r2SCAN+rVV10 gives a surface N atom (bonded to 2 Si, and to Si of the adsorbate; 0.2 Å below the adsorbate-free surface's top heavy atom; one of 2 alike) beside reacted trisilylamine (split into H6NSi3 (on N and Si) and 3 × H (on Si)) on clean β-Si$_{3}$N$_{4}$(0001) slab (adsorbed at a surface density of 0.67 × 10¹⁴ per cm²) (remark: the surface is metastable, as it has a lower form; other products may be lower) a shortest bond length N-Si of 1.68 Å, a longest bond length N-Si of 1.80 Å and a bond length N-Si (to the adsorbate) of 1.78 Å.